Simulation summary

ordered ZrS1.5Se0.5 (P3m1, No. 156); LDA; E_f -1.7 eV/atom
ordered Ge0.5Si0.5O2 (Cmmm, No. 65); PBEsol; E_f -2.2 eV/atom
In2GaNAs2 (Imm2, No. 44); SCAN (remark: doubtful: it includes the strain energy of another functional's geometry); E_f -0.1 eV/atom
ZrTi2NbSi8 (Pmm2, No. 25); r2SCAN; E_f -0.5 eV/atom